First-principles data

Compound	Space group	Case	Functional	Result	measured
CsInI3	R-3	-1.5% biaxial strain in the (0001) plane	DFT-PBEsol	elastic strain energy 1.776 meV atom⁻¹; average in-plane stress (σ_xx + σ_yy)/2 (tensile > 0) -0.410 GPa	-
CaH2	No. 136	-	RPA@r²SCAN	formation energy from the elements -0.5 eV per atom	CaH2 (Pnma): formation enthalpy = -189 kJ/mol (298.15 K)